{"compound": "bare Rh(111) slab", "system": "surface Rh atom (bonded to 9 Rh, and to Ti of the adsorbate; level with the adsorbate-free surface's top heavy atom) beside intact adsorbed TiCl4, adsorbed at a surface density of 1.01 × 10¹⁴ per cm²", "method": "r²SCAN on r²SCAN+rVV10 geometries", "Bader charge of Rh (ground state) [e]": -0.28, "Bader charge of Rh (with the core hole, counting its charge) [e]": -0.35}